Simulation summary

Compound & System & Theory & Remark & I$_{IR}$ per cell (E ⊥ surface) [km/mol] \\
\hline
α-cristobalite SiO2(101) with 4.9 single silanols per nm² & band of the Hf-Cl stretch of Cl bonded to Hf (2 modes per cell) at the reacting site after the step O-HfCl3* + tBuOH → O-HfCl2(OtBu)* + HCl (earlier: HfCl4 binds at O-H and loses Cl as HCl), 1.6 nm² cell & rev-vdW-DF2 & not checked against measurements; the product may have lower forms; less sure, as it couples to atoms that were held & 24 \\